DFT results

harmonic transition-state theory on RPBE//rev-vdW-DF2 gives SiH3CH3* splitting into CH3* and SiH3* on the (111) facet of C54-TiSi2, Si-terminated, with 3.7 N(CH3)2 per nm² preadsorbed (cell cross-section 1.36 nm^2) (remark: the layer rearranges into a higher form than its reference, and a lower one may exist) a log10 of the reverse rate constant in s⁻¹ at 300 °C, per site at unit coverages of 2.0 and a log10 of the probability of reaction per impinging gas molecule at 300 °C, provided the layer does not block it of -26.7.

harmonic transition-state theory on RPBE//rev-vdW-DF2 gives the reaction SiHI3* → SiHI2* + I* on Si-terminated Mo5Si3(110) (remark: it probably has a faster way to split; DFT didn't follow the whole path) a log10 of the reverse rate constant in s⁻¹ at 300 °C, per site at unit coverages of -7.7 and a log₁₀ of the surface reaction probability per collision from the gas phase at 300 °C of -10.4.

harmonic transition-state theory on RPBE//rev-vdW-DF2 predicts that the NbSi2(10-12) surface reaction SiH3Cl* → SiH3* + Cl* (Si-terminated slab, 13.7 at./nm² of preadsorbed Si) (cell cross-section 1.53 nm^2) (remark: the surface itself rearranges; the layer has a lower arrangement that the search missed) has a log10 of the reverse rate constant in s⁻¹ at 300 °C, per site at unit coverages of -2.2.

harmonic transition-state theory on r2SCAN+rVV10//rev-vdW-DF2 gives the reaction MoF5* + SiI3* → MoF4* + SiFI3* on Si-terminated hexagonal MoSi2(10-11) (remark: the same calculation in rev-vdW-DF2 missed its lab check on barriers; the surface itself rearranges; the path's real top is probably higher; only an estimate, as no saddle converged) a log10 of the reverse rate constant in s⁻¹ at 300 °C, per site at unit coverages of -0.9.

harmonic transition-state theory on RPBE//rev-vdW-DF2 predicts that the reaction POF3* → PF2O* + F* on Rh(100) has a log10 of the reverse rate constant in s⁻¹ at 300 °C, per site at unit coverages of 3.8 and a log₁₀ of the surface reaction probability per collision from the gas phase at 300 °C of -7.8.

harmonic transition-state theory on RPBE//rev-vdW-DF2 predicts that the reaction Ru(cyclo[CCHCHCHCH])(CH3)(CO)2* → Ru(CH3)(CO)2* + cyclo[CCHCHCHCH]* on Ru(0001) (remark: a ligand is bound by another atom than usual) has a log10 of the reverse rate constant in s⁻¹ at 300 °C, per site at unit coverages of 9.5.

harmonic transition-state theory on r2SCAN+rVV10//rev-vdW-DF2 gives the reaction Si3H8* → SiH3SiHSiH3* + H* on Si-terminated MnP-type RhSi(011) (axes b < a < c) precovered with 4.4 PF3 per nm² (cell cross-section 1.58 nm^2) (remark: the same calculation in rev-vdW-DF2 missed its lab check on clean surfaces' barriers; an adsorbed state may be short-lived) a log10 of the reverse rate constant in s⁻¹ at 300 °C, per site at unit coverages of 8.8.

harmonic transition-state theory on RPBE//rev-vdW-DF2 gives the reaction O3* → O2* + O* on Ir(211) precovered with 1.6 hfac per nm² (1.82 nm² cell, hfac: hexafluoroacetylacetonate) (remark: a stray imaginary mode, so a lower structure may lie near; no saddle was found on the path; may be too fast, as any rise to the separated fragments isn't counted) a log10 of the reverse rate constant in s⁻¹ at 300 °C, per site at unit coverages of -12.2.